First-principles data

| compound | space group | case | functional | calculated band gap [eV] |
|---|---|---|---|---|
| Ag1 Au2 Pd1 | Fm-3m | - | AM05 | 0.00 |
| Al1 Cu4 Pt2 | R3m | on the lattice of Ni2Cu4Al | r2SCAN meta-GGA | 0.00 |